Computed values

compound, symmetry, theory, result
CsYHgF6, "Imma, No. 74", r2SCAN meta-GGA, formation energy -3.12 eV per atom
Rh2PtIn, "I4/mmm, No. 139", r2SCAN meta-GGA, mean Bader basin volume (Rh) 15.5 Å³; mean Bader basin volume (Pt) 17.6 Å³; mean Bader basin volume (In) 13.4 Å³